[r2SCAN+U] orthorhombic MnSnO4 [Cmmm]: computed band gap after filling with lithium = 1.93 eV
[r2SCAN] Mg3V2O5 [C2/m]: decomposition energy ΔEd (compound minus competing phases) = 13 meV atom⁻¹
[PBE] Na3CoH6 [Fm-3m]: ΔEf = -0.22 eV per atom
[HSEsol] orthorhombic Rb2Au3Tl [Pmma]: ΔEf = -0.21 eV per atom
[an optimally tuned hybrid (PBE-based, with a spin-orbit correction)] double perovskite strontium yttrium niobate: computed energy difference ΔEg between the smallest direct and fundamental band gaps using the optimally tuned (OT) hybrid = 0.04 eV
[r2SCAN] orthorhombic NaFeTi2O6 [Amm2]: mass density = 3.68 g/cm3, decomposition energy ΔEd (compound minus competing phases) = 39 meV atom⁻¹, E_coh = 5.91 eV per atom
[r2SCAN+U] monoclinic NaLaNiRuO6 [C2/c]: mass density = 5.97 g/cm3, density of states at the Fermi energy = 0.32 per eV per atom
[PBE] triclinic Ga2(HPO3)3·H2O [P1]: mass density = 2.05 g/cm3, decomposition energy ΔEd (compound minus competing phases) = 52 meV atom⁻¹, E_coh = 4.45 eV per atom